First-principles data

a-InGaO (In:Ga = 1:5), O atom (bonded to 1 In and 2 Ga; 3.00 Å from the defect) at an O vacancy (charge +2; the missing O was bonded to 1 In and 2 Ga; nearest metals Ga at 2.2 Å, In at 2.3 Å, Ga at 2.7 Å, Ga at 2.9 Å and Ga at 3.3 Å) by r2SCAN meta-GGA (remark: such values missed their lab check; a learned potential made the glass) -> ¹⁷O NMR quadrupolar coupling parameter C_Q 5.91 MHz, η_Q 0.72